| compound | symmetry | theory | enthalpy of formation [eV atom⁻¹] |
|---|---|---|---|
| Rb2Ag2ThS4 | C2/m, no. 12 | r2SCAN+rVV10 | -1.38 |